{"formula": "4H-SiC", "case": "(Al_Si–B_C) defect complex, 4H polytype, charge +1, spin 1/2, on the hexagonal site of Si and the quasi-cubic site of C, about Cs symmetry, nucleus: C with 3 Si at 1.86 to 1.89 Å and 1 Al at 1.93 Å, 3.38 Å from the atom with the most spin, mean of 2 alike", "xc": "r2SCAN on HSE06 geometries", "remark": "this charge is never the stable one; probably depends on the cell's size; a mean over unlike nuclei or directions", "integrated spin magnetization in the atom's Voronoi volume [electrons]": 0.029}
{"formula": "diamond cubic Si", "sg": "Fd-3m", "case": "(Au_Si–In_Si) defect complex, charge +1, spin 1/2, about Cs symmetry, nucleus: Si with 4 Si at 2.35 to 2.36 Å, 3.73 Å from the atom with the most spin, mean of 2 alike", "xc": "r2SCAN on HSE06 geometries", "integrated spin magnetization in the atom's Voronoi volume [electrons]": 0.027}
{"formula": "monoclinic HfO2", "sg": "P21/c", "case": "C on O's site next to Ta on Hf's site, charge -2, spin 1/2, on the O site with 4 Hf at a mean 2.20 Å, about C1 symmetry, nucleus: Hf with 6 O at 2.06 to 2.27 Å and 1 C at 2.19 Å, 3.42 Å from the atom with the most spin", "xc": "PBEsol on HSE06 geometries", "integrated spin magnetization in the atom's Voronoi volume [electrons]": 0.031}
{"formula": "monoclinic ZrO2", "sg": "P21/c", "case": "Cl on O's site next to a vacancy of O, charge +2, spin 1/2, on the O site with 3 Zr at a mean 2.09 Å and the O site with 3 Zr at a mean 2.09 Å, about C1 symmetry, nucleus: Zr with 5 O at 2.02 to 2.14 Å and 1 Cl at 2.43 Å, 3.61 Å from the atom with the most spin", "xc": "PBEsol on HSE06 geometries", "integrated spin magnetization in the atom's Voronoi volume [electrons]": 0.145}